{"compound": "Mn7Sb10O18Br8", "space_group": "P-1, triclinic", "method": "r2SCAN+U+rVV10", "mean Bader basin volume (Mn) [Å³]": 11.1, "mean Bader basin volume (Sb) [Å³]": 21.8, "mean Bader basin volume (O) [Å³]": 14.1, "mean Bader basin volume (Br) [Å³]": 34.6}
{"compound": "Sr6YCrB6O18", "space_group": "R-3, rhombohedral", "method": "r2SCAN+U", "mean Bader basin volume (Sr) [Å³]": 16.3, "mean Bader basin volume (Y) [Å³]": 12.3, "mean Bader basin volume (Cr) [Å³]": 7.8, "mean Bader basin volume (B) [Å³]": 1.5, "mean Bader basin volume (O) [Å³]": 14.8}
{"compound": "Au3Ni2La", "space_group": "P6/mmm, hexagonal", "method": "r2SCAN meta-GGA", "mean Bader basin volume (La) [Å³]": 21.5, "mean Bader basin volume (Ni) [Å³]": 13.1, "mean Bader basin volume (Au) [Å³]": 20.3}
{"compound": "TlIn2PuI6", "space_group": "R3", "method": "r2SCAN+U", "mean Bader basin volume (Tl) [Å³]": 34.5, "mean Bader basin volume (In) [Å³]": 34.2, "mean Bader basin volume (Pu) [Å³]": 23.3, "mean Bader basin volume (I) [Å³]": 53.8}
{"compound": "PuTlBr5", "space_group": "C2/c, monoclinic", "method": "r2SCAN+U", "mean Bader basin volume (Tl) [Å³]": 34.4, "mean Bader basin volume (Pu) [Å³]": 19.5, "mean Bader basin volume (Br) [Å³]": 40.7}
{"compound": "AlAg2CuY4", "space_group": "R-3m, rhombohedral", "method": "r2SCAN meta-GGA", "mean Bader basin volume (Y) [Å³]": 17.2, "mean Bader basin volume (Cu) [Å³]": 27.4, "mean Bader basin volume (Ag) [Å³]": 29.6, "mean Bader basin volume (Al) [Å³]": 29.6}
{"compound": "BaGeTeO6", "space_group": "P-6c2, hexagonal", "method": "r2SCAN meta-GGA", "mean Bader basin volume (Ba) [Å³]": 25.9, "mean Bader basin volume (Ge) [Å³]": 6.2, "mean Bader basin volume (Te) [Å³]": 8.7, "mean Bader basin volume (O) [Å³]": 15.1}
{"compound": "Al4NiSc", "space_group": "Pmma, orthorhombic", "method": "r2SCAN meta-GGA", "mean Bader basin volume (Sc) [Å³]": 12.5, "mean Bader basin volume (Ni) [Å³]": 29.5, "mean Bader basin volume (Al) [Å³]": 13.5}
{"compound": "triclinic N2H8Mo4O13", "method": "r2SCAN+rVV10", "mean Bader basin volume (N) [Å³]": 15.1, "mean Bader basin volume (H) [Å³]": 2.6, "mean Bader basin volume (Mo) [Å³]": 9.4, "mean Bader basin volume (O) [Å³]": 15.4}
{"compound": "NbS2", "space_group": "R-3m", "method": "r2SCAN+rVV10", "mean Bader basin volume (Nb) [Å³]": 12.1, "mean Bader basin volume (S) [Å³]": 23.5}
{"compound": "AlZnSr", "space_group": "P-6m2, hexagonal", "method": "r2SCAN meta-GGA", "mean Bader basin volume (Sr) [Å³]": 20.3, "mean Bader basin volume (Zn) [Å³]": 29.5, "mean Bader basin volume (Al) [Å³]": 27.4}
{"compound": "Rb2MgU2Se6", "space_group": "C2/m", "method": "r2SCAN+rVV10", "mean Bader basin volume (Rb) [Å³]": 29.2, "mean Bader basin volume (Mg) [Å³]": 6.5, "mean Bader basin volume (U) [Å³]": 20.7, "mean Bader basin volume (Se) [Å³]": 38.5}
{"compound": "La6Co2Zn", "space_group": "Immm", "method": "r2SCAN meta-GGA", "mean Bader basin volume (La) [Å³]": 29.5, "mean Bader basin volume (Co) [Å³]": 22.6, "mean Bader basin volume (Zn) [Å³]": 31.5}
{"compound": "MgCs2H4", "space_group": "I4/mmm, tetragonal", "method": "r2SCAN meta-GGA", "mean Bader basin volume (Cs) [Å³]": 37.0, "mean Bader basin volume (Mg) [Å³]": 6.5, "mean Bader basin volume (H) [Å³]": 14.1}
{"compound": "cubic perovskite MnCsCl3", "method": "r2SCAN+U+rVV10", "mean Bader basin volume (Cs) [Å³]": 34.4, "mean Bader basin volume (Mn) [Å³]": 11.3, "mean Bader basin volume (Cl) [Å³]": 28.8}
{"compound": "GaZn9Ag2", "space_group": "P4/mmm, tetragonal", "method": "r2SCAN meta-GGA", "mean Bader basin volume (Ag) [Å³]": 17.9, "mean Bader basin volume (Zn) [Å³]": 14.1, "mean Bader basin volume (Ga) [Å³]": 16.4}
{"compound": "BiAlS2", "space_group": "P3m1", "method": "r2SCAN+rVV10", "mean Bader basin volume (Bi) [Å³]": 29.5, "mean Bader basin volume (Al) [Å³]": 4.5, "mean Bader basin volume (S) [Å³]": 25.5}
{"compound": "PdAgO2", "space_group": "I4122, tetragonal", "method": "r2SCAN meta-GGA", "mean Bader basin volume (Ag) [Å³]": 16.2, "mean Bader basin volume (Pd) [Å³]": 16.2, "mean Bader basin volume (O) [Å³]": 10.7}
{"compound": "Ga2Cu8Si", "space_group": "C2/m, monoclinic", "method": "r2SCAN meta-GGA", "mean Bader basin volume (Cu) [Å³]": 11.7, "mean Bader basin volume (Ga) [Å³]": 13.0, "mean Bader basin volume (Si) [Å³]": 13.4}
{"compound": "SiS2", "space_group": "I212121", "method": "r2SCAN meta-GGA", "mean Bader basin volume (Si) [Å³]": 6.0, "mean Bader basin volume (S) [Å³]": 29.4}
{"compound": "BiRhLa3", "space_group": "Cmcm, orthorhombic", "method": "r2SCAN+rVV10", "mean Bader basin volume (La) [Å³]": 26.8, "mean Bader basin volume (Rh) [Å³]": 31.2, "mean Bader basin volume (Bi) [Å³]": 43.0}
{"compound": "Mn5Ge3B", "space_group": "P63/mcm, hexagonal", "method": "r2SCAN meta-GGA", "mean Bader basin volume (Mn) [Å³]": 10.7, "mean Bader basin volume (Ge) [Å³]": 16.2, "mean Bader basin volume (B) [Å³]": 9.5}
{"compound": "ZrTlKBr6", "space_group": "P-31c, trigonal", "method": "r2SCAN+rVV10", "mean Bader basin volume (K) [Å³]": 22.4, "mean Bader basin volume (Tl) [Å³]": 33.5, "mean Bader basin volume (Zr) [Å³]": 12.7, "mean Bader basin volume (Br) [Å³]": 41.0}
{"compound": "CdCaCs2Br6", "space_group": "P-3m1, trigonal", "method": "r2SCAN+rVV10", "mean Bader basin volume (Cs) [Å³]": 40.3, "mean Bader basin volume (Ca) [Å³]": 13.1, "mean Bader basin volume (Cd) [Å³]": 16.7, "mean Bader basin volume (Br) [Å³]": 39.4}